Computed values

Compound, Symmetry, Theory, Formation energy [eV per atom], measured
brannerite-type magnesium metavanadate, C2/m, r²SCAN, -2.68, "formation enthalpy = -526.19 kcal/mol, or -2.5353 eV/atom (298 K)"
Nb2ON2F, Fmmm, r²SCAN, -1.98, -
YPtH, Cmcm, r²SCAN, -0.93, -
Ni3PdSi4, Pm, r²SCAN, -0.46, -
MgZnIn4Ge2N8, Pm, r²SCANh, -0.30, -
monoclinic strontium chromate, -, r²SCAN, -2.55, formation enthalpy = -1435 kJ/mol (monoclinic)
Ti3InO, Pm-3m, r²SCAN, -1.25, -
Hf5Zr3Ti, P-62m, r²SCAN, 0.07, -